The (010) surface of CoFe [P21/m] (12.0 Å film) was studied in PBE, where its ⟨d_NN⟩ equals 2.409 angstrom, its slab thickness between the outermost nuclei equals 10.04 angstrom and its minimum distance between any two atoms equals 2.375 angstrom.

Within PBE, TaNbSi (112̄0) [P3m1] (6.7 Å film) is found to have a ⟨d_NN⟩ of 2.510 angstrom, a slab thickness between the outermost nuclei of 4.474 angstrom and a minimum distance between any two atoms of 2.450 angstrom.

Within PBE+D3(BJ), a 2D form of WMo₂S₃Se₃ [Cm] (2 layers) is found to have a ⟨d_NN⟩ of 2.443 angstrom, a thickness between the outermost atoms of 9.694 angstrom and an average interlayer spacing of 6.259 angstrom.

The (0001) surface of Mg3Cd [P63/mmc] (7.6 Å film) was studied in PBE, where its ⟨d_NN⟩ equals 3.141 angstrom, its slab thickness between the outermost nuclei equals 5.274 angstrom and its minimum distance between any two atoms equals 3.131 angstrom.

ordered ZnS₀.₅Se₀.₅ (010) [Pmc2₁] (6.8 Å film) was studied in PBE, where its ⟨d_NN⟩ equals 2.368 angstrom, its slab thickness between the outermost nuclei equals 4.985 angstrom and its minimum distance between any two atoms equals 2.334 angstrom.

Within r2SCAN, the (100) surface plane of niobium diphosphide (NbP₂) [C2/m] (15.4 Å film) is found to have a ⟨d_NN⟩ of 2.420 angstrom, a slab thickness between the outermost nuclei of 13.90 angstrom and a minimum distance between any two atoms of 2.166 angstrom.

The (101̄0) surface plane of molybdenum monocarbide (MoC) [P6₃/mmc] (7.5 Å film) was studied in PBEsol, where its ⟨d_NN⟩ equals 2.120 angstrom, its slab thickness between the outermost nuclei equals 6.135 angstrom and its minimum distance between any two atoms equals 2.075 angstrom.

Within PBE, AgCoNiAl₃ (112̄0) [P3m1] (4.2 Å film) is found to have a ⟨d_NN⟩ of 2.485 angstrom, a slab thickness between the outermost nuclei of 2.855 angstrom and a minimum distance between any two atoms of 2.424 angstrom.